First-principles data

K3ZrNb2O9 (P-3m1), Ta substituting for Nb, 1 in 6 by PET-OMAD-S (machine-learned potential) → substitution energy E_sub -0.8 eV